Computed values

orthorhombic CdZn3Sn2O8 (Imm2), neutral native Sn interstitial, cell size N_atoms = 28 by PBE+D3 -> computed maximum bandgap in the neighbourhood of the Fermi energy 0.599 eV, computed HOMO-LUMO energy gap ΔE_HL 0.599 eV
orthorhombic Fe2PtPd (Pmmm) by DFT (PBEsol) -> net magnetization 1.63 Bohr magnetons per atom
C15 ZrMo2, Ti at the Zr position, sublattice concentration 1/8 by r2SCAN meta-GGA -> substitution energy E_sub 0.48 eV
monoclinic MgZn2O3 (P2_1), neutral antisite Zn on the Mg sublattice, 24-atom cell, μ_i = μ_i(pure element) by DFT (PBE) -> defect formation energy 2.44 eV
zinc-blende ZnS (F-43m) by DFT (PBE) -> computed maximum bandgap in the neighbourhood of the Fermi energy 2.008 eV, computed HOMO-LUMO energy gap ΔE_HL 2.008 eV; vs expt.: band gap = 3.7 eV (zincblende, 300 K)
trigonal CoNi2Al3(10-10) surface (P-3m1), 10.5 Å thick film by r2SCAN+rVV10 (remark: doubtful: it includes the strain energy of another functional's geometry) -> surface formation energy 2.48 J/m2
orthorhombic In3GaSbP3 (Amm2) by DFT (PBEsol) -> polycrystalline longitudinal elastic wave velocity v_l 4.572 km/s, polycrystalline transverse sound velocity 2.511 km/s, elastic Debye temperature θ_D 281.0 K
K4HfCS6 (Imm2), (010) surface, 17.0 Å film by rSCAN -> computed smallest valence-to-conduction band gap at the same k-point 2.001 eV
MnP-type NiSi (Pnma), (001) surface, 10.9 Å film by vdW-DF-C09 (remark: doubtful: it includes the strain energy of another functional's geometry) -> surface formation energy 2.50 J/m2
rhombohedral InAl4P2As3(11-20) surface (R3m), 8.0 Å thick film by DFT (PBE) (remark: doubtful: it includes the strain energy of another functional's geometry) -> surface formation energy 0.65 J/m2
monoclinic HfSiN2O (Cm) by DFT (PBE) -> hole eff. mass (directional harmonic avg.) 1.443 m0
monoclinic Sn2SiGe7C10 (C2) by GFN1-xTB (tight binding) -> mean atomic volume 12.4 Å^3/atom
wurtzite InAs by DFT (PBEsol) -> formation enthalpy -0.19 eV atom⁻¹; vs expt.: InAs (zincblende, F-43m): formation enthalpy = -57.7 kJ/mol, or -0.299 eV/atom (300 K)
ZrSeTe (P3m1), sheet, 2 layers by PW91 (remark: doubtful) -> WF 4.87 eV
orthorhombic TaMo4(010) surface (Fmmm), 4.5 Å thick film by DFT (PBE) -> WF 4.53 eV
rhombohedral RuNiSi4(11-20) surface (R-3m), 7.7 Å thick film by DFT (PBEsol) -> surface formation energy 1.51 J/m2
InGa3TeSe3 (P3m1), P substituting for Se (site 2 of 3), 1 in 12 by vdW-DF-cx (remark: doubtful: it includes the strain energy of another functional's geometry) -> substitution energy E_sub 1.78 eV
CdHgS2 (R3m), (11-20) surface, 8.3 Å film by DFT (PBEsol) -> computed smallest valence-to-conduction band gap at the same k-point 1.137 eV
trigonal TiS2 (P-3m1), sheet, 2 layers thick by PBE+D3(BJ) -> mean nearest-neighbour distance 2.413 Å, thickness d from the bottommost to the topmost atom 8.460 Å, avg. interlayer spacing 5.586 Å
B6P (R-3m), neutral P vacancy, 28-atom cell by DFT-LDA (remark: doubtful: the moment doesn't fit the electron count, so bands are partly filled on this k-mesh) -> computed maximum bandgap in the neighbourhood of the Fermi energy 0.625 eV, computed HOMO-LUMO energy gap ΔE_HL 0.000 eV; vs expt.: undoped B6P (R-3m): band gap = 3.3 eV (300 K, indirect)
trigonal ordered HfS1.5Se0.5 (P3m1), P at the S position (site 3 of 3), sublattice concentration 1/12 by MACE-MPA-0+D3(BJ) (machine-learned potential) -> substitution energy E_sub 2.30 eV
Al5GaTe3Se3, sheet by HSE06@PBE (remark: doubtful) -> EA 3.28 eV
monoclinic AlVSe2Te2 (Pm), sheet, 1-layer by PBE+D3(BJ) -> formation enthalpy -0.33 eV atom⁻¹
orthorhombic Cd2ZnS2Se(010) surface (Imm2), 18.2 Å thick film by DFT (PBEsol) -> VBM depth below vacuum 5.72 eV